First-principles data

| Crystal | Symmetry | Method | Result |
|---|---|---|---|
| V2P2O7 | C2/m, #12 | DFT-r2SCAN | largest local moment 2.24 Bohr magnetons; magnetisation μ_0M 0.00 T; E(lowest non-FM order) − E(FM) -36 meV per magnetic atom |
| ordered Fe2As0.5P0.5 | Pm, #6 | DFT-r2SCAN | largest local moment 2.85 Bohr magnetons; magnetisation μ_0M 0.00 T; absolute DOS spin polarization at E_F 0.0 % |